Calculated properties

compound & symmetry & functional & E$_f$ [eV atom⁻¹] \\
\hline
Co$_6$AlGe$_6$ & P6/mmm & PBE & -0.13 \\